First-principles data

1. NiSi (nickel monosilicide) (Pnma), site-exchange disorder, long-range order parameter S = 0.50, with 1 fully ordered and 0 fully disordered: GGA-PBEsol (remark: the lattice partly rebuilt itself on relaxing; a cell changed shape, which a film might not allow) minimum Ni–Ni nearest-neighbor distance 2.34 Å, smallest separation between any nickel atom and its nearest silicon neighbour 2.14 Å, minimum Si–Si nearest-neighbor distance 2.32 Å